PdAuZn (I4mm) was studied in r2SCAN, where its mean imaginary part of the interband dielectric function from 800 to 2500 nm equals 37.